Computed values

Calculations on ordered Mg0.25Cd0.25Zn0.5O in Amm2 with PBEsol+U yield a ΔH_mix relative to MgZnO2 (Cmmm) and CdZnO2 (Cmmm) of 15.45 meV per atom.